Calculated properties

Calculations on the band of the Si-O stretch of OH bonded to Si (mixed with the motion of the slab's own bonds; one mode per cell) at the reacting site before the step O-H* + O-Hf(OMe)3* → (O)2Hf(OMe)2* + MeOH (earlier: Hf(OMe)4 monomer binds at O-H and loses OMe as MeOH) on OH-terminated amorphous SiO2 (4.1 OH nm⁻²) (1.5 nm² per periodic cell) with rev-vdW-DF2 (remark: one small patch, and a learned potential made the glass) yield a mean length of the bonds involved in the stretch of 1.623 Å.